Computed values

O_i at the asymmetric 70° GB (10 6̄ 4̄ 1)/(8 6̄ 2̄ 9̄), hcp Ru, MLFF-screened site, rank 100 out of 137 counting from the most stable, areal solute concentration 0.99 atoms/nm² by PBEsol + Landauer transport (remark: the same calculation in r2SCAN missed its lab check on pure metals' clean boundaries) -> ΔRA relative to the clean boundary 0.067 fΩ m², RA 0.829 fΩ m², R̄ (incident from (10 6̄ 4̄ 1) grain) 53.8 %, R̄ (incident from (8 6̄ 2̄ 9̄) grain) 59.4 %, area-normalized Landauer conductance 0.6821 ×10¹⁵ S/m²
Sn at the grain boundary of a Σ13 (510)[001] symmetric tilt bicrystal of bcc Mo, taking the place of molybdenum atoms, 1.32 solute atoms per square nanometre by LAK + Landauer transport (remark: the same calculation in r2SCAN missed its lab check on pure metals' clean boundaries; may not be converged) -> ΔRA relative to the clean boundary 0.218 fΩ m², RA 0.843 fΩ m², mean reflection coefficient for electrons 50.1 %, area-normalized Landauer conductance 0.5945 ×10¹⁵ S/m²
S impurity at the fcc Cu Σ9 (221)[11̄0] symmetric tilt GB, taking the place of copper atoms, 5.21 solute atoms per square nanometre by LAK + Landauer transport (remark: the same calculation in r2SCAN missed its lab check on pure metals' clean boundaries) -> ΔRA relative to the clean boundary 0.563 fΩ m², RA 0.817 fΩ m², mean reflection coefficient for electrons 48.1 %, area-normalized Landauer conductance 0.5896 ×10¹⁵ S/m²
Σ9 (221)[11̄0] symmetric tilt grain boundary in CsCl-type RuAl doped with interstitial oxygen, solute coverage of 1.25 nm⁻² by LAK + Landauer transport (remark: the same calculation in r2SCAN missed its lab check on pure metals' clean boundaries; may not be converged) -> ΔRA relative to the clean boundary 0.162 fΩ m², RA 1.06 fΩ m², mean reflection coefficient for electrons 59.4 %, area-normalized Landauer conductance 0.5588 ×10¹⁵ S/m²